Computed values

ωB97M-V//ωB97X-D3(BJ) predicts that the breakup of free TiF2(NH2)⁺ into the NH2⁺ fragment ion and its neutral partner TiF2 (remark: not checked against measurements) has a dissociation energy at 0 K of 6.96 eV.
r²SCAN ΔSCF predicts that a Ga atom (neighbours O at 1.84, 1.88 and 1.92 Å; H at 1.53 Å; nearest metal In at 2.99 Å; 1.53 Å from the defect) at an O vacancy holding one H (charge -1; as H on metal; the missing O was bonded to 1 In, 1 Ga and 1 Zn; nearest metals In at 2.0 Å, Zn at 2.0 Å, Ga at 2.0 Å, Ga at 3.0 Å and Zn at 3.7 Å) in low-density amorphous structure of InGaZnO4 at 4.75 grams per cubic centimetre (remark: not checked against measurements; a learned potential made the glass; it may ionize in a larger cell; metals trap two of the electrons, and in HSE06 such forms are almost never as stable as charge +1; without the cell's charged background, about 0.2 eV higher per unit of positive charge) has a core-level Ga 2p binding-energy shift (relative to its element's mean in the defect-free film) of -0.28 eV.